Calculated properties

We ran DFT-PBEsol on Sc3S2 [R-3m] (-1.2% uniaxial strain along [0001]) and found that its average DOS within approximately ±0.2 eV of the Fermi level is 0.945 states/eV per atom, its directionally averaged bare plasma frequency is 2.324 eV, its ħω_p,ab is 2.158 eV, its unscreened plasma frequency along c is 2.626 eV, its ρ × λ (directional average) is 20.41 10⁻¹⁶ Ω m² and its in-plane ρλ product is 22.05 10⁻¹⁶ Ω m².